cubic NbZrBaKO6 (space group F-43m, #216), +1.6% biaxial strain in the (001) plane; SCAN; orientationally averaged effective hole mass (harmonic average) 1.430 m_e
monoclinic Ta2LuYO8 (space group C2, #5), +1% uniaxial strain along [010]; r²SCAN; orientationally averaged effective hole mass (harmonic average) 1.849 m_e; energy relative to the unstrained structure 0.636 meV atom⁻¹; uniaxial stress (tension positive) 2.097 GPa